HSE06 hybrid DFT predicts that orthorhombic Be3 Cd1 S3 Se1 (Pmm2) (-1.5% uniaxial strain parallel to [100]) has a distance from cadmium to the furthest atom in its first coordination sphere of 2.502 Å and a mean lateral strain ε_lat of 0.330 %.